amorphous In-Ga-Zn oxide (In:Ga:Zn = 3:2:1), O atom (neighbours Ga at 1.83 Å (which has 4 O), Zn at 2.07 Å (5 O), In at 2.20 Å (6 O), Ga at 2.32 Å (5 O); 2.97 Å from the defect) at interstitial H (charge -1; as H on metal; nearest metals Ga at 1.6 Å, Ga at 2.9 Å, In at 3.0 Å, Zn at 3.5 Å and Ga at 3.5 Å); HSE06 ΔSCF on r²SCAN geometries (remark: not checked against measurements; a learned potential made the glass; usually not the lowest form at this charge; without the cell's charged background, about 0.2 eV higher per unit of positive charge); O 1s BE shift vs. mean O BE of the defect-free film -0.19 eV
clean Si0.5Ge0.5(100)-p(2×2) with buckled dimers, O atom (bonded to Mo, and to Si of the surface) of intact adsorbed MoO2Cl2, coverage 0.82 per nm²; PBEsol ΔSCF on r²SCAN+rVV10 geometries (remark: not checked against measurements; one random arrangement of the alloy; at best metastable, as a reacted form is lower; less sure, as electrons probably drifted into a level that the hole pulls down); O 1s core-level shift (CLS) from the line of O bound to Mo in gas-phase MoO2Cl2 -2.41 eV
fluorinated (111) surface of cubic bixbyite Y2O3 with 3.1 bridging F atoms per nm², O atom (in C5HF6O2; bonded to C, and to Y of the surface; one of 2 alike) of reacted hexafluoroacetylacetone (enol) (split into C5HF6O2 (on Y) and H (on O)), coverage 0.52 per nm²; PBEsol ΔSCF on r²SCAN+rVV10 geometries (remark: not checked against measurements; other products may be lower; less sure, as electrons probably drifted into a level that the hole pulls down); O 1s chemical shift relative to O bonded to C in gas-phase Hhfac -1.94 eV
SiO2 on Si(001) (model 3), O atom (bonded to 2 Si at 1.61 to 1.62 Å with an angle of 155°; 4.2 Å from the defect's centre; 0.3 Å into the amorphous SiO2 from the interface) at a Si vacancy with added 4 H (charge 0; 3.4 Å into the Si from the interface) in a stack; PBEsol ΔSCF on HSE06 geometries (remark: atoms' shifts narrowly missed their lab check; one small model of the interface); core-level shift (CLS) of O 1s from its mean binding energy inside the pristine (defect-free) amorphous SiO2 -0.95 eV; initial-state part of ΔE_B(O 1s) w.r.t. the mean E_B of interior sites in amorphous SiO2 with the defect absent -0.11 eV; O 1s binding energy shift arising from final-state effects, relative to the average line inside the amorphous SiO2 in the absence of the defect -0.84 eV
amorphous 10:1:1 indium-gallium-zinc oxide, O atom (neighbours In at 2.09 Å (which has 5 O), In at 2.18 Å (5 O), In at 2.25 Å (5 O), In at 2.35 Å (5 O); 2.8 Å from the defect) at interstitial H (charge -1; as H on metal; nearest metals In at 1.9 Å, In at 2.2 Å, Ga at 2.9 Å, Zn at 2.9 Å and In at 3.1 Å); LAK ΔSCF on r²SCAN geometries (remark: not checked against measurements; a learned potential made the glass; usually not the lowest form at this charge; without the cell's charged background, about 0.2 eV higher per unit of positive charge); O 1s BE shift vs. mean O BE of the defect-free film 0.10 eV
Al2O3 on SiO2 (both amorphous), O atom (bonded to 3 Si at 1.70 to 1.83 Å; 4.1 Å from the defect's centre; 2.0 Å into the amorphous SiO2 from the interface) at an O vacancy (charge +2; 3.1 Å into the amorphous SiO2 from the interface) in a stack; PBEsol ΔSCF on HSE06 geometries (remark: atoms' shifts narrowly missed their lab check; one small model of the interface; atoms move off their sites; includes this model's interface dipole); core-level shift (CLS) of O 1s from its mean binding energy inside the pristine (defect-free) amorphous Al2O3 3.29 eV; initial-state part of ΔE_B(O 1s) w.r.t. the mean E_B of interior sites in amorphous Al2O3 with the defect absent 2.98 eV; O 1s binding energy shift arising from final-state effects, relative to the average line inside the amorphous Al2O3 in the absence of the defect 0.31 eV
hydroxylated (001) surface of anatase TiO2 with 4.7 terminal OH groups per nm², O atom (bonded to Mo, and to Ti of the surface) of intact adsorbed MoO2Cl2, coverage 0.78 per nm²; r²SCAN ΔSCF on r²SCAN+rVV10 geometries (remark: not checked against measurements; the real surface's full reconstruction is left out); O 1s core-level shift (CLS) from the line of O bound to Mo in gas-phase MoO2Cl2 -1.54 eV; initial-state contribution to the O 1s core-level shift relative to O bonded to Mo in gas-phase MoO2Cl2 0.02 eV; final-state contribution to the O 1s core-level shift relative to O bonded to Mo in gas-phase MoO2Cl2 -1.56 eV
(-111)-oriented monoclinic ZrO2 after surface hydroxylation (4.5 × 10¹⁴ OH/cm² in bridging sites), O atom (bonded to H and S; donating an H bond to O) of intact adsorbed MeSO3H, coverage 0.75 per nm²; r²SCAN ΔSCF on r²SCAN+rVV10 geometries (remark: not checked against measurements; at best metastable, as a reacted form is lower; a bond of the surface opens); core-level O 1s binding-energy shift (relative to O bonded to H and S in gaseous MeSO3H) -2.45 eV; initial-state part of the O 1s shift (relative to O bonded to H and S in gaseous MeSO3H) -0.87 eV; final-state (screening) part of the O 1s shift (relative to O bonded to H and S in gaseous MeSO3H) -1.58 eV
amorphous 2:1:1 indium-gallium-zinc oxide, hydroxyl's O at interstitial H (charge +1); r²SCAN ΔSCF (remark: a learned potential made the glass; without the cell's charged background, about 0.2 eV higher per unit of positive charge; some sites aren't minima in HSE06; some sites include a lasting rearrangement of the glass); average O 1s BE shift for the 3 sites with 1 In and 2 Zn nearest neighbors (vs. the O mean in the defect-free film) 1.49 eV
amorphous 3:1:1 indium-gallium-zinc oxide, O atom (of a hydroxyl; neighbours In at 2.27 Å (which has 5 O), In at 2.28 Å (5 O), In at 2.29 Å (6 O); H at 0.967 Å; 0.97 Å from the defect) at interstitial H (charge +1; as a hydroxyl; nearest metals In at 2.5 Å, Ga at 2.6 Å, In at 2.7 Å, In at 2.7 Å and In at 2.7 Å); r²SCAN ΔSCF (remark: a learned potential made the glass; without the cell's charged background, about 0.2 eV higher per unit of positive charge); O 1s BE shift vs. mean O BE of the defect-free film 1.82 eV
germanium (100) surface (2×1) whose dimers each carry one hydrogen atom and one OH group, with all the groups on the same side of the row, O atom (in O2; bonded to O, and to Ge of the surface; one of 2 alike) of reacted O2 (inserted into a surface Ge-Ge bond), coverage 0.78 per nm²; PBEsol ΔSCF on r²SCAN+rVV10 geometries (remark: not checked against measurements; other products may be lower; less sure, as electrons probably drifted into a level that the hole pulls down); O 1s CLS relative to O coordinated to 2 H in an isolated H2O molecule -3.83 eV
hexagonal lanthanum sesquioxide [P-3m1], F_O-Ge_La pair, charge +2, on the O site with 6 La at 2.73 Å, atom: O with 1 Ge at 1.78 Å and 3 La at 2.59 to 2.87 Å, 1.8 Å from the defect; PBEsol ΔSCF on r²SCAN geometries (remark: such values missed their lab check); O 1s binding energy shift with respect to the corresponding site in the pristine bulk 1.28 eV; O 1s core-level shift with respect to the site-averaged pristine bulk value 1.41 eV
a-SiO2 on a-InGaZnO4 (model 2), O atom (bonded to 1 H at 0.97 Å, 1 Ga at 1.98 Å, 1 Zn at 2.22 Å and 1 In at 2.24 Å; bonded to the added H; 3.1 Å into the amorphous InGaZnO4 from the interface) at Mg on Ga's site with added H (charge 0; 3.3 Å into the amorphous InGaZnO4 from the interface) in a stack; HSE06 ΔSCF (remark: atoms' shifts narrowly missed their lab check; one small model of the interface); ΔE_B(O 1s) relative to the same atom in the defect-free system 2.10 eV
hydroxyl-terminated beta-Ga2O3 (010) surface carrying 5.8 OH/nm² at terminal sites and 5.8 OH/nm² at bridging sites, O atom (in C4H10GaO; bonded to C and Ga, and to Ga of the surface; accepting an H bond from O) of the adsorbed product of the step O-GaEt2* + N2O → O-GaEt(OEt)* + N2 (earlier: GaEt3 binds at O-H and loses Et as C2H6), coverage 0.73 per nm²; r²SCAN ΔSCF on r²SCAN+rVV10 geometries (remark: not checked against measurements; the product may have lower forms); O 1s core-level shift (CLS) from the line of O bound to N in gas-phase N2O -4.93 eV; initial-state contribution to the O 1s core-level shift relative to O bonded to N in gas-phase N2O -2.15 eV; final-state contribution to the O 1s core-level shift relative to O bonded to N in gas-phase N2O -2.78 eV
amorphous 2:3:1 indium-gallium-zinc oxide, O atom (of those within 4 Å) whose 1s level changes most at an O vacancy (charge 0); r²SCAN ΔSCF (remark: not checked against measurements; a learned potential made the glass; some sites may ionize in a larger cell; some sites include a lasting rearrangement of the glass); average O 1s BE shift for the 3 sites with 3 In and 1 Zn nearest neighbors (vs. the O mean in the defect-free film) -0.43 eV; average O 1s BE shift for the 5 sites with 1 In and 2 Ga nearest neighbors (vs. the O mean in the defect-free film) -0.19 eV; O 1s core-level shift (CLS) averaged over the 4 sites with 1 In, 1 Ga and 1 Zn as bonded neighbours, referenced to the mean O binding energy in the defect-free film -0.46 eV
amorphous HfO2 on amorphous In3GaZn2O8, O atom (bonded to 1 H at 0.97 Å, 1 Ga at 1.90 Å and 1 In at 2.21 Å; bonded to the added H; 6.3 Å into the amorphous In3GaZn2O8 from the interface) at W on In's site with added H (charge +4; 4.5 Å into the amorphous In3GaZn2O8 from the interface) in a stack; HSE06 ΔSCF (remark: atoms' shifts narrowly missed their lab check; one small model of the interface; includes a wider rearrangement of the stack); core-level shift (CLS) of O 1s from its mean binding energy inside the pristine (defect-free) amorphous In3GaZn2O8 2.74 eV
clean Al(111) surface, O atom (bonded to 3 Al of the surface) of reacted RuO4 (split into O3Ru (on Al) and O (on Al)), coverage 0.91 per nm²; r²SCAN ΔSCF on r²SCAN+rVV10 geometries (remark: not checked against measurements; other products may be lower); O 1s binding energy shift relative to O bonded to Ru in gas-phase RuO4 (work function of the adsorbate-free surface added) -4.14 eV; O 1s BE shift, initial-state part (adsorbate-free surface WF added, reference: O bonded to Ru in gas-phase RuO4) -2.12 eV; O 1s BE shift due to final-state effects, referenced to O bound to Ru in RuO4 vapor (WF of the adsorbate-free surface added to the BE) -2.02 eV
m-phase HfO2(001) on an amorphous SiO2 layer, O atom (bonded to 4 Hf at 2.12 to 2.31 Å; 2.5 Å from the defect's centre; 5.2 Å into the monoclinic HfO2 from the interface) at an O vacancy (charge 0; 5.9 Å into the monoclinic HfO2 from the interface) in a stack; PBEsol ΔSCF on HSE06 geometries (remark: atoms' shifts narrowly missed their lab check; one small model of the interface); O 1s core-level shift (CLS) referenced to the mean binding energy within the m-HfO2 in the absence of the defect 0.40 eV; initial-state term of ΔE_B(O 1s) relative to the mean E_B inside defect-free monoclinic HfO2 0.48 eV; O 1s core-level shift due to final-state effects, taking as reference the mean line inside the defect-free monoclinic HfO2 layer -0.08 eV
HfO2 on In2O3 (both amorphous), O atom (bonded to 3 In at 2.03 to 2.16 Å; 3.0 Å from the defect's centre; 4.2 Å into the amorphous In2O3 from the interface) at an O vacancy (charge 0; 1.3 Å into the amorphous In2O3 from the interface) in a stack; r²SCAN ΔSCF on HSE06 geometries (remark: atoms' shifts narrowly missed their lab check; one small model of the interface); ΔE_B(O 1s) relative to the same atom in the defect-free system 0.02 eV
α-cristobalite SiO2(101) with 4.9 single silanols per nm², O atom (in CHCuO2; bonded to C and Cu; one of 2 alike) of the adsorbed product of the step O-Cu(hfac)* + HCOOH → O-Cu(O2CH)* + Hhfac (earlier: Cu(hfac)2 binds at O-H and loses hfac as Hhfac), coverage 0.61 per nm²; HSE06 ΔSCF on r²SCAN+rVV10 geometries (remark: not checked against measurements; the product may have lower forms); O 1s core-level shift (CLS) from the line of O bound to C in gas-phase HCOOH -1.01 eV
hydroxylated monoclinic HfO2(-111), with 2.3 terminal OH and 2.3 bridging OH per nm², O atom (in C4FeO4; bonded to C; one of 2 alike) of the adsorbed product of the step Fe(CO)5 → Fe(CO)4* + CO, coverage 0.76 per nm²; HSE06 ΔSCF on r²SCAN+rVV10 geometries (remark: not checked against measurements; the product may have lower forms; less sure, as electrons probably drifted into a level that the hole pulls down); O 1s CLS relative to gas-phase Fe(CO)5 (O bonded to C, averaged over 5 atoms) -1.27 eV
(2×2)-O_fcc/Pt(111) at θ_O = 0.25, O atom (in C2H3O; bonded to C, and to Pt of the surface) of reacted acetic acid (split into C2H3O (on O and Pt) and OH (on Pt)), coverage 0.94 per nm²; PBEsol ΔSCF on r²SCAN+rVV10 geometries (remark: not checked against measurements; other products may be lower); O 1s binding energy shift relative to O bonded to C in gas-phase AcOH (work function of the adsorbate-free surface added) -1.44 eV
amorphous Ga-Zn oxide (Ga:Zn = 2:1), O atom (neighbours Ga at 1.84 Å (which has 4 O), Ga at 1.90 Å (4 O), Ga at 1.93 Å (4 O); 2.56 Å from the defect) at an O vacancy holding one H (charge +1; as H on metal; the missing O was bonded to 2 Ga and 1 Zn; nearest metals Ga at 1.9 Å, Zn at 2.0 Å, Ga at 2.5 Å, Ga at 2.5 Å and Zn at 3.5 Å); LAK ΔSCF on r²SCAN geometries (remark: not checked against measurements; a learned potential made the glass; includes a lasting rearrangement of the glass; without the cell's charged background, about 0.2 eV higher per unit of positive charge); O 1s BE shift vs. mean O BE of the defect-free film 1.01 eV
HfO2 on InGa3Zn2O8 (both amorphous), O atom (bonded to 1 Ga at 1.90 Å, 1 Zn at 1.99 Å and 1 Hf at 2.03 Å; 3.1 Å from the defect's centre; 0.2 Å into the amorphous InGa3Zn2O8 from the interface) at a Ga vacancy with added 3 H (charge 0; 2.5 Å into the amorphous InGa3Zn2O8 from the interface) in a stack; PBEsol ΔSCF on HSE06 geometries (remark: atoms' shifts narrowly missed their lab check; one small model of the interface); core-level shift (CLS) of O 1s from its mean binding energy inside the pristine (defect-free) amorphous InGa3Zn2O8 -0.62 eV; initial-state part of ΔE_B(O 1s) w.r.t. the mean E_B of interior sites in amorphous InGa3Zn2O8 with the defect absent -0.64 eV; O 1s binding energy shift arising from final-state effects, relative to the average line inside the amorphous InGa3Zn2O8 in the absence of the defect 0.02 eV